Simulation summary

[r²SCAN] cubic Hf3MoN4 (hafnium molybdenum nitride) (space group Pm-3m), (100)-oriented surface: E_surf = 1.58 J/m²
[HSE] rhombohedral Sc2CS (space group R-3m): theoretical electronic band gap = 0.22 eV
[r²SCAN+rVV10] tetragonal Y3Ge5Br(001) surface (space group I-4m2): work function Φ = 3.36 eV
[r²SCAN] monoclinic Ti47NiBeGe47 (titanium nickel beryllium germanide) (space group Pm): cell volume per atom = 15.8 A^3/atom
[r²SCAN] RhGe2 (space group Cmce): cell volume per atom = 16.3 A^3/atom
[HSE] TaNbO2I4 (space group Pmn21): E_form = -1.42 eV/atom
[r²SCAN] monoclinic Ba2PdAs (barium palladium arsenide) (space group P2_1/m): mass density = 5.85 g/cm3, cohesive energy of the solid = 3.69 eV/atom, density of states at the Fermi energy = 0.659 per eV per atom
[r²SCAN] orthorhombic Ba-Zn-Al compound BaZn3Al2 (space group Cmcm): shear modulus = 28 GPa, E = 71 GPa
[r²SCAN] tetragonal Ni-Pd-Pt compound NiPd3Pt2 (space group P4/mmm): E_form = -0.08 eV/atom
[r²SCAN+D4] triclinic Nd2(C2H10N2)(SO4)4 (space group P-1): bulk modulus = 46 GPa
[r²SCAN] tetragonal NaBiTi2O6 (sodium bismuth titanium oxide) (space group I4mm) (remark: or more): effective electron mass m_n* in the direction of largest mass = 50 mₑ, m_h* along the heaviest direction = 50 mₑ
[HSE] SrZnSe2 (space group Pnma): theoretical smallest direct band-gap energy E_g,dir = 2.57 eV, theoretical SOC-corrected band gap = 2.49 eV
[r²SCAN] trigonal PtZr2N2 (platinum zirconium nitride) (space group P-3m1): bulk modulus = 174 GPa
[HSE] rhombohedral MgBe2(PO4)2 (space group R3): theoretical smallest direct band-gap energy E_g,dir = 7.65 eV, mass density = 2.75 g/cm3, signed distance to the hull of all other phases (positive above) = 32 meV atom⁻¹
[HSE] pyrite-type ZnS2: theoretical smallest direct band-gap energy E_g,dir = 2.86 eV
[r²SCAN] orthorhombic NiPd3AuCdAl3 (space group Amm2): cell volume per atom = 14.7 A^3/atom